r2SCAN predicts that TiPt (space group #63) has an electronic density of states N(EF) with SO coupling of 0.26 per eV per atom and an E_coh with spin-orbit coupling of 5.89 eV atom⁻¹.

r2SCAN+rVV10 gives Sn7Te10 (space group #166) an electronic density of states N(EF) with SO coupling of 0.47 per eV per atom.

r2SCAN+rVV10 predicts that Sc5SbTe4 (space group #71) has an electronic density of states N(EF) with SO coupling of 0.65 per eV per atom.

r2SCAN predicts that Zr4PtAg (space group #123) has an electronic density of states N(EF) with SO coupling of 0.49 per eV per atom.

r2SCAN predicts that PdCu2AgAu (space group #12) has an electronic density of states N(EF) with SO coupling of 0.29 per eV per atom.

r2SCAN gives Pt2ZrSi (space group #63) an electronic density of states N(EF) with SO coupling of 0.36 per eV per atom and an E_coh with spin-orbit coupling of 6.25 eV atom⁻¹.

r2SCAN gives CrMnAu2 (space group I-4m2) an electronic density of states N(EF) with SO coupling of 0.38 per eV per atom.

r2SCAN gives NpNi2Si2 (space group I4/mmm) an electronic density of states N(EF) with SO coupling of 0.85 per eV per atom.

r2SCAN predicts that La2IrPt3Ge4 (space group P-4m2) has an electronic density of states N(EF) with SO coupling of 0.57 per eV per atom.

r2SCAN predicts that Pt7InSi2 (space group #139) has an electronic density of states N(EF) with SO coupling of 0.29 per eV per atom.

r2SCAN predicts that AcRhPbO (space group #129) has an electronic density of states N(EF) with SO coupling of 0.16 per eV per atom.

r2SCAN predicts that Pd3PtGe (space group C2/m) has an electronic density of states N(EF) with SO coupling of 0.47 per eV per atom.